[r²SCAN] Ba2SrWO6 (space group C2/m): conduction-band effective mass = 0.89 m₀
[r²SCAN] tetragonal Sc₂PtGa (space group P4/mmm): incompressibility = 111 GPa
[HSE06] KGaUBr6 (space group P-31c): largest absolute integrated magnetization in any U atomic sphere = 1.95 μB
[r²SCAN] tetragonal Mg₂Pd₉Au (space group P4/mmm): electronic density of states at the Fermi level N(EF) = 0.89 per eV per atom
[r²SCAN] orthorhombic bismuth oxide (Bi₂O₃) (space group Pbcn): E_above_hull = 6 meV per atom, cohesive energy (E_coh) = 3.89 eV per atom, density ρ = 8.78 g/cm³, formation energy per atom including spin-orbit coupling = -1.109 eV per atom; vs experimental value: Bi2O3 (P21/c): cohesive energy 3.61 eV per atom (heats of formation), formation enthalpy -578.2 kJ/mol, or -1.199 eV/atom (298 K); Bi2O3 (α (bismite), P21/c): density 9.371 g/cm³ (298 K, X-ray density)
[r²SCAN] tetragonal La₄AgAl₃ (space group P4/mmm): zz component of the Ag electric-field-gradient tensor in its principal axis system = -1.07 ×10²¹ V/m², EFG asymmetry parameter η at the Ag site = 0.00
[r²SCAN+SOC] CrPd5Se (space group P4/mmm): MCA constant = 0.86 MJ/m³, magnetic anisotropy energy (MAE) = 0.60 meV per magnetic atom
[r²SCAN] tetragonal Sc₃Ru₂Ir (space group P4/mmm): Fermi-level density of states g(EF) in the presence of SOC = 0.51 per eV per atom, cohesive energy per atom with spin-orbit coupling (SOC) = 5.86 eV per atom
[r²SCAN+U] monoclinic RbK₂GdCr₂O₈ (space group C2): ΔHf = -2.36 eV per atom
[r²SCAN] monoclinic Sr₃Mg₂Ga₄ (space group C2/m): absorption cross section per unit volume of a small sphere in water from 400 to 700 nm = 19 μm²/μm³, absorption cross section per unit volume of a small sphere in water from 700 to 1350 nm = 6.7 μm²/μm³
[r²SCAN] La5Zn3 (space group P4/mmm): cell volume per atom = 29.3 Å³ per atom
[r²SCAN] monoclinic La₂YbRhO₆ (space group P2₁/c): average partial charge on lanthanum by Bader partitioning = 2.13 e, average partial charge on ytterbium by Bader partitioning = 2.04 e, average partial charge on rhodium by Bader partitioning = 1.36 e, average partial charge on oxygen by Bader partitioning = -1.28 e